Computed values

HSE06 hybrid DFT run on NiCoScGe2 in I-4m2, (100) facet, 3.8 Å film (remark: doubtful: it includes the strain energy of another functional's geometry) finished: surface energy γ = 1.54 J m⁻²